Calculated properties

With r2SCAN, we obtain for the (001) surface plane of tetragonal YOF (No. 129) (terminated by half a plane of F, with Y beneath) a specific surface energy of 1.02 J m-2.

Calculations on the (010) surface plane of NbVO₄ (No. 12) (NbVO₄-terminated, with NbVO₄ beneath) with r²SCAN+U yield a specific surface energy of 1.00 J m-2.